DFT results

CoCs2SeSF (space group P3m1)
functional: RPA@r2SCAN
alloy formation enthalpy from the P-3m1 parent compounds Cs2CoS2F and Cs2CoSe2F: -0.717 meV atom⁻¹